First-principles data

hybrid DFT (HSE06) run on tetragonal HfSiO₄ (I4₁/amd, tetragonal), silicon vacancy (VSi), charge -1, spin 1/2, about C1 symmetry, nucleus: Si with 4 O at 1.63 Å, 2.91 Å from the atom with the most spin (remark: the isotropic part lacks core polarization) finished: ²⁹Si HFC Axx (principal value of smallest magnitude) = 0.31 MHz, median-magnitude eigenvalue of A(²⁹Si) = 0.34 MHz, ²⁹Si A-tensor eigenvalue of greatest magnitude = -1.18 MHz
scalar-relativistic r2SCAN run on an isolated pair of neutral O and Co atoms, lowest electronic state found, relative to the separate atoms (remark: not checked against measurements) finished: potential energy of interaction with the atoms 0.4 Å apart = 865.8 eV, potential energy of interaction with the atoms 0.45 Å apart = 601.6 eV, potential energy of interaction with the atoms 0.5 Å apart = 419.9 eV, potential energy of interaction with the atoms 0.6 Å apart = 213.0 eV
LAK on r2SCAN geometries run on amorphous In-Ga-Zn oxide (In:Ga:Zn = 2:1:3), Zn atom (bonded to 4 O; 3.66 Å from the defect) at an O vacancy holding one H (charge -1; as H on metal; the missing O was bonded to 1 In, 2 Ga and 1 Zn; nearest metals Ga at 1.3 Å, In at 1.7 Å, Zn at 2.7 Å, Ga at 3.1 Å and Zn at 3.3 Å) (remark: such values missed their lab check; a learned potential made the glass; metals trap two of the electrons, and in HSE06 such forms are almost never as stable as charge +1) finished: C_Q (e²qQ/h) of ⁶⁷Zn = 27.2 MHz
DD-r2SCAN run on Ge, gallium-vacancy complex (GaGe–VGe), net spin 1 μB at charge -2 and 0 μB at charge -3 (remark: depends on the cell's size) finished: ΔQ (-2/-3) = 1.93 amu^½ Å, largest shift in atomic position between the relaxed -2 and -3 charge states = 0.09 Å
r2SCAN molecular dynamics run on adsorbate-free Mo(110), recoil ejection of Mo from the surface, kick along the outward normal to the Mo atom, which has 10 Mo-Mo bonds to the surface and is outermost, 0.84 nm² cell at 0 K, one trajectory after a recoil of 8.041 eV finished: potential energy change at 138.38 fs = 6.85 eV, potential energy change at 174.38 fs = 7.01 eV, potential energy change at 216.38 fs = 7.23 eV
rev-vdW-DF2 run on CH3CH adsorbed on Ru(10-11) (remark: some starts fell apart, so it may be short-lived) finished: shortest adsorbate-to-substrate C–Ru bond distance = 2.06 Å, shortest adsorbate-to-substrate H–Ru bond distance = 1.76 Å, r_max(C–H), adsorbate-internal bonds = 1.25 Å, intra-adsorbate C–C bond length = 1.52 Å
HSE06 (relaxed in HSE06) run on one added water molecule (whole or as two hydroxyls) in amorphous In-Ga oxide (In:Ga = 1:1), at a site beside a void where it rests at charge 0 as two hydroxyls, with O bonded to In at 2.13 Å, In at 2.21 Å, and O bonded to In at 2.13 Å, In at 2.14 Å (remark: a learned potential made the glass; not checked against measurements, and a related check on crystals missed; one site in one model) finished: relative energy of the two-OH form (intact molecule taken as zero) = -0.55 eV
r2SCAN on r2SCAN+rVV10 geometries run on Si(100)-(2×1), with one OH and one H on each dimer, and every OH on the same side of the row, reacted benzaldehyde (inserted into a surface Si-Si bond), coverage 0.85 per nm² (remark: other products may be lower) finished: vacuum level with the adsorbate relative to that of the adsorbate-free surface = -0.01 eV
LAK on r2SCAN geometries run on gallium zinc oxide (amorphous, 5 Ga per 1 Zn), Ga atom (with a share of the trapped electrons; neighbours O at 1.85, 1.97 and 2.01 Å; nearest metal Ga at 2.58 Å; 1.45 Å from the defect) at an O vacancy (charge 0; the missing O was bonded to 3 Ga; nearest metals Ga at 1.4 Å, Ga at 1.5 Å, Ga at 2.1 Å, Ga at 3.2 Å and Ga at 3.3 Å) (remark: such values missed their lab check; a learned potential made the glass) finished: ⁷¹Ga quadrupolar coupling constant C_Q = -30.7 MHz, EFG tensor asymmetry = 0.25
LAK on r2SCAN geometries run on amorphous In-Ga-Zn oxide (In:Ga:Zn = 5:1:3), In atom (bonded to 5 O; 3.00 Å from the defect) at interstitial H (charge -1; as a hydroxyl; nearest metals Zn at 2.7 Å, In at 2.8 Å, In at 2.8 Å, In at 2.8 Å and Zn at 2.9 Å) (remark: such values missed their lab check, which had only other elements; a learned potential made the glass; it may ionize in a larger cell; metals trap two of the electrons, and in HSE06 such forms are almost never as stable as charge +1; includes a lasting rearrangement of the glass) finished: C_Q (e²qQ/h) of ¹¹⁵In = -158 MHz
DFT (r2SCAN) run on amorphous InGaZnO4 (cooled at 3 K/ps), Zn atom (neighbours O at 1.92, 1.99, 2.01 and 2.25 Å; nearest metal Zn at 3.04 Å; 3.04 Å from the defect) at an O vacancy (charge +2; the missing O was bonded to 1 In, 1 Ga and 2 Zn; nearest metals Zn at 1.8 Å, Zn at 1.8 Å, Ga at 2.7 Å, In at 3.0 Å and Zn at 3.0 Å) (remark: such values missed their lab check; a learned potential made the glass; includes a lasting rearrangement of the glass) finished: C_Q (e²qQ/h) of ⁶⁷Zn = 30.5 MHz, EFG tensor asymmetry = 0.74
r2SCAN on r2SCAN+rVV10 geometries run on clean NiAl(110) surface, reacted GeH4 (split into GeH3 (on Ni) and H (on Ni)), coverage 1.08 per nm² (remark: other products may be lower) finished: post-adsorption work function φ = 4.57 eV
DFT (PBEsol) run on clean (0001) surface of the β polymorph of Si₃N₄, band of the C-H stretch of CH2 bonded to C and N (the 3rd highest in wavenumber of 3 such; one mode per cell) at the reacting site after the step Hf(NEtMe)4 → Hf(NEtMe)3* + NEtMe*, 1.5 nm² cell (remark: such values missed their lab check in r2SCAN+rVV10; the product may have lower forms) finished: harmonic frequency = 2762 cm-1
r2SCAN-D4/SMD//B3LYP-D4 run on cleavage of the Si-N bond in Si(NHSiH₃)₂F-NHSiH₃ (Si3N4 cluster model) by aqueous HF in the presence of acetic acid, 3 further explicit waters, etchant at 1 mol/L, its parts already together, an alternative to the lowest path found, associative path (remark: this method missed its lab check; ωB97M-V's Si-N barriers are far below those from measured etch rates) finished: Δ‡G at 25 °C (greatest increase from the reactants or any preceding local minimum) = 41.5 kJ mol⁻¹
r2SCAN on r2SCAN+rVV10 geometries run on TiSi₂(001) (Strukturbericht C54, clean surface), reacted Ta(NtBu)(NEt2)3 (split into C12H29N3Ta (on Si and Ti) and C4H10N (on Si and Ti)), coverage 0.64 per nm² (remark: the thin slab distorts; the surface is metastable, as it has a lower form; other products may be lower) finished: post-adsorption work function φ = 3.17 eV
r2SCAN-D4//PBE0-D3(BJ) run on gas-phase reaction WCl5(NH2) → WCl4(NH2) + Cl finished: bond dissociation energy at 298 K (as an enthalpy) = 215.2 kJ mol⁻¹